| Compound | Space group | System | Functional | Result |
|---|---|---|---|---|
| WCaSrBaO₆ | No. 8 | - | DFT-HSE06 | volume 14 Å^3/atom |
| La₃CdO | No. 221 | -1% strain applied along the [110] axis | DFT-PBEsol | volume 25 Å^3/atom |
| Ir₆Ti₄LaCa | No. 139 | - | PET-MAD-S 1.6 (machine-learned potential) | aggregate shear-wave velocity VS 2.198 km/s; elastic Debye temperature θD 284.8 K |
| V₆C₃N₂ | No. 12 | - | DFT-r2SCAN | electron-phonon coupling constant λ 0.599; electron mean free path λ (300 K) 3.302 nm |